We ran r2SCAN meta-GGA on ScSrBa<sub>2</sub> [P4mm] and found that its calculated band-gap energy is 0.00 eV.
When ordered InTe<sub>0.25</sub>Se<sub>0.25</sub>S<sub>0.5</sub> [Cm] is calculated with r²SCAN+D3(BJ), the mean In–neighbor distance (4 nearest neighbors) is 2.673 angstrom.
We ran DFT-LDA on MgCa<sub>2</sub>S<sub>3</sub> [P-3m1] and found that its electron band mass is 0.41 m_0.
When MoBaN<sub>2</sub> [P4/nmm] is calculated with GGA-PBEsol, the enthalpy of formation is -0.62 eV atom⁻¹.
When ordered Mg<sub>0.25</sub>Cd<sub>0.75</sub>Se<sub>0.25</sub>Te<sub>0.75</sub> [P3m1] (uniaxial [11-20] strain of +1.5%, laterally clamped) is calculated with HSE06 hybrid DFT (remark: without LO-TO splitting), the highest Γ-point phonon frequency is 258 cm-1.
We ran DFT-LDA on Tl<sub>2</sub>ZnSe<sub>4</sub> [I-42m] and found that its atomic volume is 26.8 Å³/atom.
When Mo<sub>2</sub>TaN<sub>3</sub> [R32] is calculated with r²SCAN+rVV10, the enthalpy of formation is -0.82 eV atom⁻¹.
We ran HSE06 hybrid DFT on Mo<sub>2</sub>VTi<sub>2</sub> [R-3m] and found that its elastic stiffness c33 is 273.7 GPa, its elastic stiffness c44 is 67.67 GPa, its Poisson's ratio from the Hill-averaged bulk and shear moduli is 0.359, its v<sub>L</sub> (polycrystal) is 5.971 km s⁻¹, its shear sound speed (polycrystalline) is 2.797 km s⁻¹ and its Debye temperature Θ<sub>D</sub> from the average sound velocity is 377.7 K.
We ran HSE06 hybrid DFT on Y<sub>3</sub>AsTe<sub>2</sub> [P-3m1] (biaxial ε<sub>∥</sub> = +0.75%, (0001) plane) (remark: without LO-TO splitting) and found that its highest Γ-point phonon frequency is 208 cm-1.
When InCs<sub>2</sub>Sb [Amm2] is calculated with PBE0-1/3, the calculated band-gap energy is 1.57 eV.
When AuPt<sub>2</sub>Y<sub>2</sub>Ca [I4mm] is calculated with MS-B86bl, the electronic DOS in a window of about ±0.4 eV centered on the Fermi energy is 0.544 states/eV per atom and the mixing enthalpy with respect to P4/mmm CaY<sub>2</sub>Au<sub>3</sub> and P4/mmm CaY<sub>2</sub>Pt<sub>3</sub> is 5.184 meV/atom.
When Al<sub>3</sub>LiTi<sub>2</sub> [Cmmm] (fixed Ti<sub>2</sub>ZnAl<sub>3</sub> cell) is calculated with GGA-PBEsol, the room-temperature resistivity is 20.2 μΩ·cm.